According to r²SCAN+rVV10, a C atom (in CH3O; bonded to 3 H and O) of reacted Si(nPr)(OMe)3 (split into C5H13O2Si (on W) and CH3O (on W)) on bare W(110) (coverage 0.67 per nm²) (remark: other products may be lower) has a shortest bond length C-H of 1.09 Å, a longest bond length C-H of 1.10 Å, a bond length C-O of 1.41 Å and a height above the adsorbate-free surface's top heavy atom of 3.1 Å.

According to r²SCAN+rVV10, a C atom (in C6H16HfN2; bonded to 3 H and N; one of 2 alike) of the adsorbed product of the step O-H* + O-Hf(NEtMe)3* → (O)2Hf(NEtMe)2* + HNEtMe (earlier: Hf(NEtMe)4 binds at O-H and loses NEtMe as HNEtMe) on amorphous InGaZnO4 with 6.9 OH per nm² (coverage 0.86 per nm²) (remark: one small patch, and a learned potential made the glass; the surface is metastable, as it has a lower form; the product may have lower forms) has a shortest bond length C-H of 1.09 Å, a longest bond length C-H of 1.10 Å, a bond length C-N of 1.45 Å and a height above the adsorbate-free surface's top heavy atom of 3.1 Å.

According to r²SCAN+rVV10, a C atom (bonded to 2 H, N and C) of intact adsorbed HNEtMe on (-111)-oriented monoclinic HfO2 after surface hydroxylation (2.3 × 10¹⁴ terminal and 2.3 × 10¹⁴ bridging OH groups/cm²) (areal coverage of 0.76 per square nanometer) has a shortest bond length C-H of 1.09 Å, a longest bond length C-H of 1.10 Å, a bond length C-N of 1.48 Å, a bond length C-C of 1.51 Å and a height above the adsorbate-free surface's top heavy atom of 1.5 Å.

According to r²SCAN+rVV10, a C atom (bonded to 3 H and N; one of 4 alike) of intact adsorbed Hf(NEtMe)4 on clean AlN(10-10) (areal coverage of 0.59 per square nanometer) (remark: partly dissociated, with a bond stretched by over 18%; at best metastable, as a reacted form is lower) has a shortest bond length C-H of 1.08 Å, a longest bond length C-H of 1.12 Å, a bond length C-N of 1.47 Å and a height above the adsorbate-free surface's top heavy atom of 2.2 Å.

According to r²SCAN+rVV10, a C atom (in C10H31N5Ta; bonded to 3 H and N; one of 10 alike) of reacted Ta(NMe2)5 (turned into C10H31N5Ta (with H from the slab, on O)) on surface-hydroxylated m-ZrO2(-111) (4.5 OH_br/nm²) (areal coverage of 0.75 per square nanometer) (remark: other products may be lower) has a shortest bond length C-H of 1.09 Å, a longest bond length C-H of 1.10 Å, a bond length C-N of 1.45 Å and a height above the adsorbate-free surface's top heavy atom of 3.7 Å.

At the r²SCAN+rVV10 level, a C atom (in C2H6Al; bonded to 3 H and Al, and to Zn of the surface) of reacted AlMe2Cl (split into C2H6Al (on F, O and Zn) and Cl (on Zn)) on fluorinated wurtzite ZnO(10-10) with 11.9 F per nm² (areal coverage of 0.75 per square nanometer) (remark: the surface is metastable, as it has a lower form; other products may be lower) shows a shortest bond length C-H of 1.09 Å, a longest bond length C-H of 1.10 Å, a bond length C-Al of 2.09 Å, a bond length C-Zn (to the surface) of 2.15 Å and a height above the adsorbate-free surface's top heavy atom of 0.2 Å.

According to r²SCAN+rVV10, a C atom (bonded to 3 H and N; one of 8 alike) of intact adsorbed Zr(NMe2)4 on pristine β-Si3N4(0001) (areal coverage of 0.67 per square nanometer) (remark: the surface is metastable, as it has a lower form; partly dissociated, with a bond stretched by over 18%) has a shortest bond length C-H of 1.08 Å, a longest bond length C-H of 1.10 Å, a bond length C-N of 1.45 Å and a height above the adsorbate-free surface's top heavy atom of 4.2 Å.

According to r²SCAN+rVV10, a C atom (in C3H9Si; bonded to 3 H and Si) of the adsorbed product of the step SiMe3(NMe2) → SiMe3* + NMe2* on pristine ruthenium (0001) substrate (areal coverage of 0.99 per square nanometer) (remark: the product may have lower forms) has a shortest bond length C-H of 1.09 Å, a longest bond length C-H of 1.10 Å, a bond length C-Si of 1.89 Å and a height above the adsorbate-free surface's top heavy atom of 3.4 Å.

According to r²SCAN+rVV10, a C atom (bonded to 3 H and N; one of 6 alike) of intact adsorbed HfCp(NMe2)3 on pristine platinum (111) substrate (areal coverage of 0.94 per square nanometer) has a shortest bond length C-H of 1.09 Å, a longest bond length C-H of 1.11 Å, a bond length C-N of 1.47 Å and a height above the adsorbate-free surface's top heavy atom of 2.8 Å.

According to r²SCAN+rVV10, a C atom (in C12H31MoN4; bonded to 3 H and N; C-N 1.46 Å; one of 2 alike) of reacted Mo(NtBu)2(NMe2)2 (turned into C12H31MoN4 (with H from the slab, on O)) on Si(100)-(2×1), with one OH and one H on each dimer, and every OH on the same side of the row (coverage 0.42 per nm²) (remark: the surface is metastable, as it has a lower form; other products may be lower) has a shortest bond length C-H of 1.09 Å, a longest bond length C-H of 1.10 Å and a height above the adsorbate-free surface's top heavy atom of 1.7 Å.

At the r²SCAN+rVV10 level, a C atom (bonded to 2 H and 2 C; C-C 1.51 to 1.52 Å) of intact adsorbed (benzene)(1,3-cyclohexadiene)ruthenium on dehydrated amorphous SiO2 surface exposing strained silicon atoms and bearing 1.4 free OH groups per square nanometer (areal coverage of 0.69 per square nanometer) (remark: one small patch, and a learned potential made the glass; the surface is metastable, as it has a lower form) shows a shortest bond length C-H of 1.09 Å, a longest bond length C-H of 1.10 Å and a height above the adsorbate-free surface's top heavy atom of 2.2 Å.

At the r²SCAN+rVV10 level, a C atom (in C2H6Al; bonded to 3 H and Al; one of 2 alike) of the adsorbed product of the step O-H* + AlMe3 → O-AlMe2* + CH4 on hydroxylated rutile SnO2(110) with 4.7 terminal and 4.7 bridging OH per nm² (areal coverage of 0.78 per square nanometer) (remark: the product may have lower forms) shows a shortest bond length C-H of 1.09 Å, a longest bond length C-H of 1.10 Å, a bond length C-Al of 1.96 Å and a height above the adsorbate-free surface's top heavy atom of 1.9 Å.

According to r²SCAN+rVV10, a C atom (bonded to 3 H and C; one of 3 alike) of intact adsorbed tBuNH2 on pristine rhodium (111) substrate (areal coverage of 1.01 per square nanometer) has a shortest bond length C-H of 1.09 Å, a longest bond length C-H of 1.10 Å, a bond length C-C of 1.52 Å and a height above the adsorbate-free surface's top heavy atom of 3.2 Å.

According to r²SCAN+rVV10, a C atom (bonded to 3 H and O; one of 4 alike) of intact adsorbed Ti(OMe)4 on pristine copper (111) substrate (areal coverage of 1.14 per square nanometer) has a shortest bond length C-H of 1.09 Å, a longest bond length C-H of 1.10 Å, a bond length C-O of 1.41 Å and a height above the adsorbate-free surface's top heavy atom of 4.8 Å.

At the r²SCAN+rVV10 level, a C atom (in C4H12N2Sn; bonded to 3 H and N; one of 4 alike) of the adsorbed product of the step O-H* + O-Sn(NMe2)3* → (O)2Sn(NMe2)2* + HNMe2 (earlier: Sn(NMe2)4 binds at O-H and loses NMe2 as HNMe2) on hydroxylated (010) surface of β-Ga2O3 with OH densities of 5.8 nm⁻² (terminal) and 5.8 nm⁻² (bridging) (areal coverage of 0.73 per square nanometer) (remark: the product may have lower forms) shows a shortest bond length C-H of 1.10 Å, a longest bond length C-H of 1.11 Å, a bond length C-N of 1.45 Å and a height above the adsorbate-free surface's top heavy atom of 1.0 Å.

At the r²SCAN+rVV10 level, a C atom (in C6H18N3Ti; bonded to 3 H and N; one of 6 alike) of the adsorbed product of the step Ti(NMe2)4 → Ti(NMe2)3* + NMe2* on clean InP(110) (areal coverage of 0.68 per square nanometer) (remark: the product may have lower forms) shows a shortest bond length C-H of 1.09 Å, a longest bond length C-H of 1.10 Å, a bond length C-N of 1.48 Å and a height above the adsorbate-free surface's top heavy atom of 2.6 Å.

At the r²SCAN+rVV10 level, a C atom (bonded to 3 H and C; one of 2 alike) of intact adsorbed acetylacetone (enol) on bare Cu2O(111) (coverage 0.81 per nm²) (remark: another termination may be more stable; the surface is metastable, as it has a lower form; includes a rearrangement of the slab) shows a shortest bond length C-H of 1.09 Å, a longest bond length C-H of 1.10 Å, a bond length C-C of 1.49 Å and a height above the adsorbate-free surface's top heavy atom of 2.3 Å.

At the r²SCAN+rVV10 level, a C atom (in C6H18N3Zr; bonded to 3 H and N; one of 6 alike) of the adsorbed product of the step O-H* + Zr(NMe2)4 → O-Zr(NMe2)3* + HNMe2 on chlorinated α-Al2O3(0001), with 5.1 terminal Cl and 5.1 bridging OH per nm² (coverage 0.73 per nm²) (remark: the product may have lower forms) shows a shortest bond length C-H of 1.09 Å, a longest bond length C-H of 1.10 Å, a bond length C-N of 1.45 Å and a height above the adsorbate-free surface's top heavy atom of 2.3 Å.

According to r²SCAN+rVV10, a C atom (in C9H24N3Ti; bonded to 3 H and N; C-N 1.47 Å; one of 2 alike) of reacted Ti(NEtMe)4 (split into C9H24N3Ti (on Si and Ti) and C3H8N (on Ti)) on bare, unpassivated (001) surface of the C54 polymorph of TiSi2 (areal coverage of 0.64 per square nanometer) (remark: the thin slab distorts; the surface is metastable, as it has a lower form; other products may be lower) has a shortest bond length C-H of 1.09 Å, a longest bond length C-H of 1.10 Å and a height above the adsorbate-free surface's top heavy atom of 2.6 Å.

At the r²SCAN+rVV10 level, a C atom (in CH3In; bonded to 3 H and In) of the adsorbed product of the step InMe2* → InMe* + Me* (earlier: InMe3 dissociates at its bond to Me) on bare TiN(100) (coverage 0.86 per nm²) (remark: the program warned about the relaxation's electronic state; the product may have lower forms) shows a shortest bond length C-H of 1.09 Å, a longest bond length C-H of 1.10 Å, a bond length C-In of 2.25 Å and a height above the adsorbate-free surface's top heavy atom of 2.7 Å.

At the r²SCAN+rVV10 level, a C atom (in C3H9Si; bonded to 3 H and Si, and to Ta of the surface; one of 2 alike) of reacted SiMe3Cl (split into C3H9Si (on Ta) and Cl (on Ta)) on pristine tantalum (110) substrate (areal coverage of 0.81 per square nanometer) (remark: other products may be lower) shows a shortest bond length C-H of 1.09 Å, a longest bond length C-H of 1.12 Å, a bond length C-Si of 1.93 Å, a bond length C-Ta (to the surface) of 2.67 Å and a height above the adsorbate-free surface's top heavy atom of 2.8 Å.